Computed values

formula, symmetry, functional, vibrational free energy (50 K) [meV/atom], vibrational free energy (100 K) [meV/atom], vibrational free energy (200 K) [meV/atom], vibrational free energy (298 K) [meV/atom], vibrational free energy (600 K) [meV/atom], vibrational free energy (1000 K) [meV/atom]
NaFe(SO4)2, C2/m, r²SCAN+U, 90, 89, 80, 64, -15, -171
alpha-quartz-type BeF2, -, DFT-r2SCAN, 86, 84, 76, 61, -15, -169
TmBi2O4Cl, No. 123, DFT-r2SCAN, 48, 45, 30, 6, -106, -313
L10 FeAu, -, DFT-r2SCAN, 23, 18, -6, -42, -196, -459
Sc3MoO6, No. 148, r²SCAN+U, 69, 68, 61, 48, -29, -187
VRhAs, No. 62, DFT-r2SCAN, 35, 33, 18, -7, -128, -347
YPt5Al2, No. 139, DFT-r2SCAN, 30, 25, 4, -28, -169, -415
NaP2, No. 12, DFT-r2SCAN, 42, 39, 24, -2, -120, -335